We ran MEAM (force field) on Co7Al (space group Fm-3m, no. 225) (-1.5% uniaxial strain along [001]) and found that its volume is 12 Å³ per atom.